{"formula": "Ru5Co2", "sg": "#166", "xc": "DFT (PBEsol)", "v_t (polycrystal) [km/s]": 3.811, "elastic Debye temperature θ_D [K]": 540.9}
{"formula": "NaBiHf2O6", "sg": "#146", "case": "neutral interstitial H atom, 40-atom host supercell", "xc": "BLYP", "remark": "doubtful: the run may have ended in a false, metastable or unconverged electronic or spin state", "net magnetic moment of the simulation cell (spin only) [μ_B]": 0.002, "maximum local spin moment [μ_B]": 0.001}
{"formula": "Ru2Co8In5Ga", "sg": "#139", "xc": "DFT (PBEsol)", "volume [A^3/atom]": 13.6}
{"formula": "Si3Ge5", "sg": "#8", "xc": "GFN1-xTB (tight binding)", "ΔE_mix vs. P63/mmc Si and P63/mmc Ge [meV per atom]": -44.29}
{"formula": "Ca2Cu3O5", "sg": "#65", "case": "Ba substitutional on Ca, 1 out of 8", "xc": "r2SCAN meta-GGA", "mean density of states in a window of roughly ±0.4 eV centred on E_F [states/eV per atom]": 0.253}
{"formula": "Pt5NiGeSi2", "sg": "Amm2", "case": "(010) surface, 17.3 Å film", "xc": "DFT (PBEsol)", "mean density of states in a window of roughly ±0.2 eV centred on E_F [states/eV per atom]": 0.286}
{"formula": "Ni3Au2CuSn2", "sg": "#6", "case": "neutral Au vacancy defect (next to 2 Au, 6 Ni and 4 Sn), 32-atom supercell, elemental reference states", "xc": "r2SCAN meta-GGA", "remark": "doubtful: it includes the strain energy of another functional's geometry", "E_f [eV]": -0.02}
{"formula": "Sr2Au2Ge3", "sg": "#11", "case": "Zn substitutional on Ge (9-fold site), 1 out of 12", "xc": "DFT (PBEsol)", "substitution energy [eV]": 0.20}
{"formula": "CdZn2Se3", "sg": "#119", "case": "neutral Zn on the Cd site, 30-atom supercell, elemental reference states", "xc": "HSE06 hybrid DFT", "E_f [eV]": -0.21}
{"formula": "C14 CeOs2(10-10)", "sg": "#194", "case": "13.8 Å thin film", "xc": "r2SCAN meta-GGA", "surface energy σ [J/m²]": 2.17}
{"formula": "half-Heusler TiPtGe", "sg": "#216", "case": "Na substitutional on Ti, 1 out of 8", "xc": "DFT (PBEsol)", "substitution energy [eV]": 3.33}
{"formula": "LiScAuAl", "sg": "#216", "xc": "TASK", "harmonic average of the effective mass of holes over crystal directions [m₀]": 0.375}
{"formula": "Co3NiO8", "sg": "#166", "xc": "HSE06 hybrid DFT", "maximum local spin moment [μ_B]": 1.067}
{"formula": "Sr3Pt", "sg": "P312", "case": "Ag substituting for Pt, 1 in 6", "xc": "r2SCAN+SOC", "mean density of states in a window of roughly ±0.4 eV centred on E_F [states/eV per atom]": 0.666}
{"formula": "BaIr2Sn2", "sg": "#139", "xc": "r2SCAN meta-GGA", "mean density of states in a window of roughly ±0.2 eV centred on E_F [states/eV per atom]": 0.308}
{"formula": "AgHS", "sg": "#39", "case": "atomically thin sheet, 1 monolayer", "xc": "rev-vdW-DF2", "remark": "doubtful: it includes the strain energy of another functional's geometry", "heat of formation [eV per atom]": -0.07}
{"formula": "Sc2VAlO6", "sg": "#146", "case": "N substitutional on O (site 2 of 2), 16.7% N-doped", "xc": "PBEsol+DMFT", "largest persistent d-electron local moment in the paramagnet [μ_B]": 1.034, "max. instantaneous d moment [μ_B]": 1.650}
{"formula": "CsNa2Bi", "sg": "Fm-3m", "case": "(110) surface, 8.6 Å film", "xc": "HSE06 hybrid DFT", "remark": "doubtful: it includes the strain energy of another functional's geometry", "surface energy σ [J/m²]": 0.27}
{"formula": "GaSn2Sb(110)", "sg": "#122", "case": "11.2 Å thin film", "xc": "DFT (PBEsol)", "mean density of states in a window of roughly ±0.2 eV centred on E_F [states/eV per atom]": 0.172}
{"formula": "Rb4AuICl2", "sg": "P2/m", "case": "neutral Au vacancy, 32-atom cell, from the pure elements", "xc": "HSE06 hybrid DFT", "remark": "doubtful: it includes the strain energy of another functional's geometry", "E_f [eV]": 0.73}
{"formula": "SiSn", "sg": "#10", "case": "neutral Si vacancy defect (site 3 of 3), tin-rich, 24 atoms/cell", "xc": "DFT (PBEsol)", "E_f [eV]": 0.27}
{"formula": "W2S3Se", "sg": "#7", "xc": "HSE06+D3", "calculated direct gap E_g,dir [eV]": 2.201}
{"formula": "TiMnIrZn(110)", "sg": "#216", "case": "6.3 Å thin film", "xc": "DFT-LDA", "remark": "doubtful", "magnetic moment per atom [μ_B/atom]": 0.66}
{"formula": "Na2AgTl3S6", "sg": "C2/m", "xc": "DFT (PBEsol)", "elastic Debye temperature θ_D [K]": 230.2}